Calculated properties

crystal; space group; system; method; calculated widest gap in the density of states around EF [eV]; calculated gap between the highest occupied and lowest unoccupied levels [eV]
Pb6S5Se; Pmmm; neutral Se-on-S antisite (site 1 of 3), 24-atom cell; HISS+SOC; 0.342; 0.342